DFT results

When a surface Ru atom (bonded to 9 Ru, and to N and Hf of the adsorbate; 0.1 Å above the adsorbate-free surface's top heavy atom; one of 2 alike) beside the adsorbed product of the step Hf(NMe2)4 → Hf(NMe2)3* + NMe2* on pristine ruthenium (0001) substrate (adsorbate coverage of 0.99 per nm²) is calculated with r2SCAN on r2SCAN+rVV10 geometries (remark: the product may have lower forms), the ground-state partial charge on Ru from Bader analysis is 0.00 e and the Bader charge on Ru in the core-hole state, including the charge of the hole is -0.26 e.
When a surface Ru atom (bonded to 6 Al and 4 Ru, and to Cl and In of the adsorbate; 0.1 Å above the adsorbate-free surface's top heavy atom) beside reacted InCl3 (split into ClIn (on Ru) and 2 × Cl (on Al and Ru)) on pristine RuAl(110) (adsorbate coverage of 1.00 per nm²) is calculated with r2SCAN on r2SCAN+rVV10 geometries (remark: other products may be lower), the ground-state partial charge on Ru from Bader analysis is -1.54 e and the Bader charge on Ru in the core-hole state, including the charge of the hole is -1.41 e.